Al2O5Ti in Pnnm, (010) biaxial strain, ε_∥ = +3%, ε_⊥ = 0 | DFT-PBEsol | mean in-plane stress σ_∥ (positive = tensile) 9.317 GPa
HfTa2TiO8 in P2/m | DFT-PBEsol | density of states within about 0.4 eV of the Fermi energy 0.392 states/eV per atom | spin polarization around the Fermi energy 39.79 % | maximum spin magnetic moment on a single atom 0.586 μB